According to r2SCAN meta-GGA, Zn2CaN2 [Ibca, orthorhombic] has a density of 4.79 g/cm³, an energy above competing phases of 189 meV/atom and a cohesive energy of 3.28 eV/atom.
According to r²SCAN+U, Li2MgNi2O5 [Cm] has a density of 4.58 g/cm³ and a states at Fermi level of 0.069 per eV per atom.
According to r²SCAN+rVV10, BaAlSiH [P3m1] has a density of 3.83 g/cm³, an energy above competing phases of -77 meV/atom and a cohesive energy of 3.84 eV/atom.
At the r²SCAN+rVV10 level, CrRbI3 [C2/c, monoclinic] shows a density of 4.55 g/cm³, an energy above competing phases of 5 meV/atom and a cohesive energy of 2.82 eV/atom.